DFT results

r2SCAN+U run on As2Co2NiO8 (space group C2/m) finished: crystallographic density D_x = 5.42 g/cc, energy above the lowest-energy combination of other phases = 30 meV per atom
r2SCAN run on HfTi2TaN4 (space group P-3m1) finished: crystallographic density D_x = 10.30 g/cc, energy above the lowest-energy combination of other phases = 61 meV per atom, atomisation energy per atom = 7.08 eV per atom, electronic density of states at the Fermi level N(E_F) = 0.25 per eV per atom
PBEsol run on CaPd4Te2 (space group P42/mnm) finished: crystallographic density D_x = 8.91 g/cc, energy above the lowest-energy combination of other phases = 3 meV per atom, electronic density of states at the Fermi level N(E_F) = 0.38 per eV per atom
r2SCAN+rVV10 run on Si2Sr (space group P-3m1) finished: crystallographic density D_x = 3.43 g/cc, energy above the lowest-energy combination of other phases = 5 meV per atom, atomisation energy per atom = 4.30 eV per atom, electronic density of states at the Fermi level N(E_F) = 0.18 per eV per atom; vs experimental value: Si2Sr (phase not stated): density = 3.35 g/cm³ (cubic)
r2SCAN run on O6PbTa2 (space group P4/mmm) finished: crystallographic density D_x = 8.86 g/cc, energy above the lowest-energy combination of other phases = 36 meV per atom, atomisation energy per atom = 6.71 eV per atom
r2SCAN run on CdGaMg2 (space group I4/mcm) finished: crystallographic density D_x = 4.67 g/cc, atomisation energy per atom = 1.89 eV per atom, electronic density of states at the Fermi level N(E_F) = 0.339 per eV per atom
r2SCAN run on SrP (space group P-62m) finished: crystallographic density D_x = 3.46 g/cc, energy above the lowest-energy combination of other phases = -26 meV per atom, atomisation energy per atom = 3.84 eV per atom
r2SCAN run on OsPtBeSi (space group P21) finished: crystallographic density D_x = 13.92 g/cc, energy above the lowest-energy combination of other phases = 155 meV per atom, atomisation energy per atom = 5.99 eV per atom, electronic density of states at the Fermi level N(E_F) = 0.28 per eV per atom
r2SCAN+rVV10 run on BaErO6SrTa (space group Cm) finished: crystallographic density D_x = 7.76 g/cc, energy above the lowest-energy combination of other phases = 13 meV per atom
r2SCAN+U run on BaCu6O4 (space group P21/c) finished: crystallographic density D_x = 6.08 g/cc
r2SCAN+rVV10 run on LaSc2Te4 (space group Cmcm) finished: crystallographic density D_x = 5.86 g/cc, energy above the lowest-energy combination of other phases = 33 meV per atom, atomisation energy per atom = 4.81 eV per atom, electronic density of states at the Fermi level N(E_F) = 0.47 per eV per atom
r2SCAN+rVV10 run on Cd3HgS4 (space group P-43m) finished: crystallographic density D_x = 5.49 g/cc, energy above the lowest-energy combination of other phases = 15 meV per atom, atomisation energy per atom = 2.76 eV per atom
r2SCAN+U run on BrCrGaO4V (space group C2/m) finished: crystallographic density D_x = 4.94 g/cc, energy above the lowest-energy combination of other phases = 66 meV per atom
r2SCAN+rVV10 run on Sr7Y2O10 (space group R-3m) finished: crystallographic density D_x = 5.18 g/cc, energy above the lowest-energy combination of other phases = 17 meV per atom, atomisation energy per atom = 5.94 eV per atom
optB86b-vdW run on SiTeTi (space group P-3m1) finished: crystallographic density D_x = 5.42 g/cc, energy above the lowest-energy combination of other phases = 204 meV per atom, electronic density of states at the Fermi level N(E_F) = 0.37 per eV per atom
r2SCAN+rVV10 run on Mg3S4V (space group R-3m) finished: crystallographic density D_x = 3.07 g/cc, energy above the lowest-energy combination of other phases = 34 meV per atom, atomisation energy per atom = 4.41 eV per atom
r2SCAN+U run on AgO6TeV (space group Cc) finished: crystallographic density D_x = 5.02 g/cc, energy above the lowest-energy combination of other phases = 27 meV per atom
r2SCAN run on C6Cu3Ge2Li4 (space group P-3m1) finished: crystallographic density D_x = 3.69 g/cc, energy above the lowest-energy combination of other phases = 64 meV per atom, atomisation energy per atom = 4.87 eV per atom, electronic density of states at the Fermi level N(E_F) = 0.12 per eV per atom
r2SCAN+rVV10 run on LuScTe2 (space group P-3m1) finished: crystallographic density D_x = 7.50 g/cc, energy above the lowest-energy combination of other phases = 4 meV per atom, atomisation energy per atom = 4.80 eV per atom, electronic density of states at the Fermi level N(E_F) = 0.62 per eV per atom
r2SCAN run on GaPt5Zn4 (space group Pmmm) finished: crystallographic density D_x = 15.21 g/cc, energy above the lowest-energy combination of other phases = 22 meV per atom, atomisation energy per atom = 4.32 eV per atom, electronic density of states at the Fermi level N(E_F) = 0.21 per eV per atom
r2SCAN run on Fe2O4Sr (space group P21/c) finished: crystallographic density D_x = 4.45 g/cc, energy above the lowest-energy combination of other phases = 21 meV per atom, atomisation energy per atom = 5.36 eV per atom
r2SCAN run on Cs4Hf3O9 (space group P-1) finished: crystallographic density D_x = 6.34 g/cc, energy above the lowest-energy combination of other phases = 73 meV per atom, atomisation energy per atom = 5.64 eV per atom
r2SCAN run on IrRh2 (space group P63/mmc) finished: crystallographic density D_x = 15.85 g/cc, energy above the lowest-energy combination of other phases = 32 meV per atom, atomisation energy per atom = 6.00 eV per atom, electronic density of states at the Fermi level N(E_F) = 1.19 per eV per atom
r2SCAN+U run on GeMn2O6 (space group P42/mnm) finished: crystallographic density D_x = 5.53 g/cc, energy above the lowest-energy combination of other phases = 1 meV per atom
r2SCAN run on LiBa3CeMgCd4As7 (space group Pm) finished: crystallographic density D_x = 5.53 g/cc, energy above the lowest-energy combination of other phases = 39 meV per atom, atomisation energy per atom = 3.19 eV per atom
r2SCAN run on FeSi2 (space group P4/mmm) finished: crystallographic density D_x = 5.07 g/cc, energy above the lowest-energy combination of other phases = 70 meV per atom, electronic density of states at the Fermi level N(E_F) = 0.31 per eV per atom; vs experimental value: density = 4.99 g/cm³ (ferdisilicite (tetragonal))
r2SCAN run on Co2In4MgZn (space group Pnnm) finished: crystallographic density D_x = 7.24 g/cc, atomisation energy per atom = 2.83 eV per atom, electronic density of states at the Fermi level N(E_F) = 0.299 per eV per atom
r2SCAN run on Ga3GeO6 (space group Cm) finished: crystallographic density D_x = 5.74 g/cc, energy above the lowest-energy combination of other phases = 169 meV per atom, atomisation energy per atom = 4.75 eV per atom, electronic density of states at the Fermi level N(E_F) = 0.11 per eV per atom
r2SCAN run on HNa3Te (space group P63/mmc) finished: crystallographic density D_x = 3.10 g/cc, energy above the lowest-energy combination of other phases = 24 meV per atom, atomisation energy per atom = 2.34 eV per atom
r2SCAN run on Li5Ti4TaNb4SiO25 (space group P1), no spin finished: crystallographic density D_x = 4.25 g/cc, atomisation energy per atom = 6.32 eV per atom
r2SCAN run on AlAu3CuGa3Te8 (space group P-4) finished: crystallographic density D_x = 6.76 g/cc, energy above the lowest-energy combination of other phases = 30 meV per atom, atomisation energy per atom = 3.08 eV per atom
r2SCAN run on Ge3N4 (space group I-43d) finished: crystallographic density D_x = 5.77 g/cc, energy above the lowest-energy combination of other phases = 58 meV per atom, atomisation energy per atom = 4.50 eV per atom; vs experimental value: Ge3N4 (rhombohedral, R-3): density = 5.25 g/cm³ (pycnometry)